compound	space group	case	functional	remark	result
Cd$_{4}$HgSe$_{2}$Te$_{3}$	R3m, #160	-	PET-OMat-S (machine-learned potential)	-	c$_{44}$ 11.96 GPa; VRH Poisson's ratio 0.333; longitudinal sound speed in the polycrystalline material 3.084 km/s; transverse elastic wave velocity in the polycrystal 1.544 km/s; Debye temperature from elastic constants 159.4 K
CaMg2PAs	P3m1	neutral Mg vacancy (next to 1 As and 3 P), 30-atom cell	HSE06	doubtful	total spin magnetic moment of the cell 0.500 Bohr magnetons; maximum site-projected spin moment 0.067 Bohr magnetons